{"compound": "eta6-Cu5Sn4", "space_group": "C2", "system": "(111) surface", "method": "DFT-r2SCAN", "E_surf [J/m^2]": 0.9}
{"compound": "trigonal SnNi7O16", "space_group": "P-3m1", "system": "(01-13) surface plane, spin-restricted", "method": "r2SCAN+U+rVV10", "E_surf [J/m^2]": 1.1}
{"compound": "CaCr4C4", "space_group": "I4/m", "system": "(110) surface", "method": "DFT-r2SCAN", "E_surf [J/m^2]": 1.8}
{"compound": "monoclinic Cu5Ge2Se7", "space_group": "C2", "system": "(001) surface plane", "method": "DFT-r2SCAN", "E_surf [J/m^2]": 0.5}
{"compound": "tetragonal Cd4Au2Ac", "space_group": "I4/mmm", "system": "(211) surface plane", "method": "DFT-r2SCAN", "remark": "perhaps lowered by a distortion", "E_surf [J/m^2]": 0.6}
{"compound": "orthorhombic NbCs10AsS8Cl4", "space_group": "Imm2", "system": "(101) surface plane", "method": "DFT-r2SCAN", "E_surf [J/m^2]": 0.1}
{"compound": "Zr2IrZn", "space_group": "P21/m", "system": "(10-1) surface", "method": "DFT-r2SCAN", "E_surf [J/m^2]": 1.5}
{"compound": "Fe2Al13", "space_group": "P-1", "system": "(212) surface", "method": "DFT-r2SCAN", "E_surf [J/m^2]": 1.0}
{"compound": "hexagonal Ni7B3", "space_group": "P63mc", "system": "(30-31) surface plane, spin-restricted", "method": "DFT-r2SCAN", "E_surf [J/m^2]": 2.6}
{"compound": "Hg2CdSeS2", "space_group": "Cm", "system": "(010) surface", "method": "DFT-r2SCAN", "E_surf [J/m^2]": 0.3}
{"compound": "VO", "space_group": "Pmmn", "system": "(101) surface", "method": "DFT-r2SCAN", "E_surf [J/m^2]": 1.4}
{"compound": "orthorhombic Mg2AlO5B", "space_group": "Pbam", "system": "(201) surface plane", "method": "DFT-r2SCAN", "remark": "may be polar", "E_surf [J/m^2]": 1.3}